RPBE run on isolated Cu adatom on Cu(111) with 0.25 ML of In substituted into the surface layer (remark: not checked against measurements; the added element's arrangement is assumed) finished: Ed (hopping, easiest direction) = 0.398 eV, Ea (exchange mechanism, adatom with surface atom) = 0.700 eV
PBEsol run on isolated Ru adatom on Ru(0001) with 0.25 ML of Bi substituted into the surface layer (remark: not checked against measurements; the search for paths was incomplete; a lower route may have been missed; the clean slab's structure differs between functionals; the added element's arrangement is assumed) finished: Ed (hopping, easiest direction) = 1.027 eV, Ea (exchange mechanism, adatom with surface atom) = 0.775 eV
PBEsol run on a single W adatom on Mo(100) (remark: the same calculation in r2SCAN+rVV10 missed its lab check on barriers) finished: Ed (hopping, easiest direction) = 2.383 eV, Ea (exchange mechanism, adatom with surface atom) = 1.515 eV
r²SCAN+rVV10 run on Ru adatom on pseudomorphic 2 ML W/Ta(110) (remark: not checked against measurements; the added element's arrangement is assumed) finished: Ed (hopping, easiest direction) = 0.833 eV
PBEsol run on isolated Mo adatom on one Pd layer pseudomorphic with W(110) (remark: not checked against measurements; functionals disagree on its spin; the added element's arrangement is assumed) finished: Ed (hopping, easiest direction) = 0.530 eV